Calculated properties

r²SCAN+rVV10 run on α-Al (111)/tetragonal ScPO4 (110) interface finished: shortest distance across = 1.94 Å, interface dipole = 0.0219 eV
r²SCAN+rVV10 run on hexagonal Ta2GaC (0001)/scheelite-type CaZnF4 (101) interface finished: shortest distance across = 2.05 Å, interface dipole = 1.26 eV
r²SCAN+rVV10 run on R32 Ni3Se2(10-11) on Fd-3m C(111) finished: shortest distance across = 1.94 Å
r²SCAN+rVV10 run on P63/mmc Os(10-10) on P4/nmm SnO(001) finished: shortest distance across = 2.53 Å, interface dipole = 0.847 eV